First-principles data

PBE predicts that Al2GaP2As in P3m1 has an electron effective mass m* of 0.35 m_e.

optB88-vdW gives 1T-hafnium diselenide ((0001) in-plane biaxial strain of +1.6%, no out-of-plane cell relaxation) a computed band-gap energy of 0.66 eV. In the lab, HfSe2 (P-3m1) shows a band gap of 1.13 eV (n-type).

PBE predicts that Ge$_3$Si$_3$N$_8$ in R3, rhombohedral (-1.2% isotropic strain within the (0001) plane) has an out-of-plane strain normal to (0001) of 0.597 %.

r2SCAN predicts that rock-salt ZrN in Fm-3m (remark: without LO-TO splitting) has a highest Γ-point phonon frequency of 488 1/cm.